Computed values

Task: estimate the PBEsol result for Ba2FeNbO6 (P4/mmm) (P4/mmm atomic arrangement with 33% mixed pairs) (remark: not the ground state).
Answer: lattice constant a 3.985 Å, lattice constant c 8.202 Å, density 6.622 g/cm³ and mean distance to the nearest neighbour 2.132 Å

Task: estimate the PBE+D3 result for LiBiO3 (R-3).
Answer: volume 12.8 Å³ per atom

Task: estimate the PBE+U result for V4Cr3AgO12 (P1).
Answer: lattice constant a 6.115 Å, lattice constant b 6.584 Å and lattice constant c 6.585 Å

Task: estimate the PET-OMAD-S (machine-learned potential) result for Sc2BN3 (C2/m).
Answer: volume 10.1 Å³ per atom

Q: What does PBE+D3(BJ) give for Mg2AsCl (P3m1) (+2.4% biaxial strain in the (0001) plane)?
A: The volume is 23.6 Å³ per atom.

Q: What does MACE-MPA-0 (machine-learned potential) give for As2OTe2 (P4/nmm)?
A: The volume is 22.8 Å³ per atom.

In experiments on unstrained CdS (β, zincblende, F-43m), the band gap is 2.5 eV.
Q: What does PBEsol give for cubic CdS (F-43m) (+3% biaxial strain parallel to (001))?
A: The calculated smallest direct gap is 0.739 eV.

Task: estimate the PBEsol result for LuYPCl (R3m).
Answer: density of states within about 0.2 eV of the Fermi level 0.375 states/eV per atom and mean Fermi velocity 5.154 10⁵ m/s

Task: estimate the PBE result for BaAu2 (P6/mmm) (remark: doubtful).
Answer: density of states within about 0.2 eV of the Fermi level 0.305 states/eV per atom

Q: What does r²SCAN give for HfNbW2Mo4 (P4/mmm)?
A: The calculated band gap is 0.00 eV.

Task: estimate the PBEsol result for GeV4C4Sn (Imm2).
Answer: magnetic moment 0.21 μB per atom

Q: What does MACE-MPA-0+D3(BJ) (machine-learned potential) give for MgZn5O6 (Cm) (uniaxially strained by -2.4% along [100])?
A: The energy relative to the unstrained cell is 2.439 meV/atom and the uniaxial stress, positive in tension is -2.607 GPa.